Computed values

* hexagonal rhenium (space group P6₃/mmc), Al impurity: optB86b-vdW on r2SCAN geometries (remark: the same calculation in r2SCAN missed its lab check on differences between solutes) Q_vac (equilibrium, from the most stable site) 4.83 eV
* cubic niobium metal (space group Im3̄m), Cu impurity: DFT-r2SCAN (remark: this method missed its lab check on differences between solutes) Q_vac (equilibrium, from the most stable site) 3.59 eV
* cubic tantalum metal (space group Im3̄m), Ru impurity: optB86b-vdW on r2SCAN geometries (remark: the same calculation in r2SCAN missed its lab check on differences between solutes) Q_vac (equilibrium, from the most stable site) 4.75 eV
* cubic iridium (space group Fm3̄m), Si impurity: RPBE on r2SCAN geometries (remark: the same calculation in r2SCAN missed its lab check on differences between solutes) Q_vac (equilibrium, from the most stable site) 2.89 eV